First-principles data

Formula	Space group	System	Theory	Surface energy σ [J/m2]
ZrNb3C3(11-20) slab	R3m, no. 160	slab thickness = 7.9 Å	MACE-MPA-0 (machine-learned potential)	2.48